First-principles data

h-boron nitride, pair made of substitutional aluminum on the boron site and substitutional carbon on the boron site, at the measured lattice, charge 0, spin 1/2, about C1 symmetry, nucleus: B with 3 N at 1.45 Å, 2.48 Å from the atom with the most spin; DD-PBE0 on HSE06 geometries; a_iso(¹¹B) 1.87 MHz; A_dip(¹¹B) (A∥ = A_iso + 2A_dip) 1.54 MHz; ¹¹B quadrupolar coupling constant C_Q 3.49 MHz; N↑ − N↓ in the atom's Voronoi cell 0.029 electrons